First-principles data

Cu2HgIn2S5 [Cm], holes | r²SCAN + spin-orbit coupling (remark: The undoped crystal's own electrons and holes change the coefficient by 10 μV/K or more up to 10¹⁹ per cm³ at 300 K, up to 10²⁰ at 600 K and up to 10²⁰ at 900 K, and the second set's often at heavier doping and lower temperature too. Those values, of which some even have their sign reversed, hang on the gap, and on giving electrons and holes the same relaxation time. r2SCAN can close a real gap) | Seebeck coefficient at 600 K and a carrier concentration of 1e+19 cm⁻³: -4 μV K⁻¹
Li<sub>4</sub>(OH)<sub>3</sub>Br [P2<sub>1</sub>/m, monoclinic], hole-type charge carriers | HSE06 + spin-orbit coupling (remark: The holes are so heavy that they may hop rather than move in bands, which the calculation assumes) | Seebeck coefficient at 600 K and a carrier concentration of 1e+18 cm⁻³: 798 μV K⁻¹ | Seebeck coefficient at 600 K and a carrier concentration of 1e+19 cm⁻³: 600 μV K⁻¹ | Seebeck coefficient at 600 K and a carrier concentration of 1e+20 cm⁻³: 402 μV K⁻¹ | Seebeck coefficient at 600 K and a carrier concentration of 1e+21 cm⁻³: 210 μV K⁻¹